Calculated properties

Rb₃Ce₂NdSe₆ (C2/m, No. 12) / HSE06 (remark: 4f levels left out) / calculated Eg^dir 3.17 eV
MgPd15Sb4 (P4/mmm) / r2SCAN / CIELAB lightness L* 84 / a* value 0.00 / CIE b* 2 / C* (CIELAB color) 2
Sr(HF2)F (P21/c) / r2SCAN shifted to the HSE06 gap / refractive index at 589 nm in a direction 7° from the a axis 1.39 / refractive index nb at 589 nm 1.41 / refractive index approximately perpendicular to (001) at a wavelength of 589 nm 1.45 [lab value: Sr(HF2)F (phase not stated): refractive index 1.472 (at 589 nm, greatest principal value)]
Pt3In8Ga (Pm-3m) / r2SCAN / modulus of rigidity 31.9 GPa / modulus of elasticity 85.3 GPa / Poisson ratio 0.34 / mass per unit volume 9.75 g/cm^3 / bulk modulus under hydrostatic loading 88.7 GPa / elastic anisotropy index Aᵁ 0.03